[PBEsol] AlVC2 (P3m1), +2% strain along the [0001] axis, no transverse cell relaxation: calculated E_g = 0.0 eV
[HSE06@PBE] fluorite calcium fluoride, ε_biax = -2% in the (001) plane: calculated E_g = 9.6 eV; vs observed: unstrained CaF2 (Fm-3m): band gap 12.0 eV (approximate value)
[PBE0@PBE] Ga2AlP3 (Cm): calculated E_g = 2.8 eV
[HSE06@PBE] Sb2SeTe2, sheet, +0.5% uniaxial strain along a shortest lattice vector: calculated E_g = 1.1 eV
[PBEsol] lead metatantalate (Pnma): calculated E_g = 2.6 eV
[PBEsol] Ba2LaSbO6 (R-3): calculated E_g = 4.1 eV
[PBEsol] SnSi5Ge6 (C2), ε_biax = +1% in the (010) plane: calculated E_g = 0.3 eV
[PBEsol] molybdenum monoboride (I4_1/amd): calculated E_g = 0.0 eV; vs observed: band gap 0 eV (α, metallic, no gap)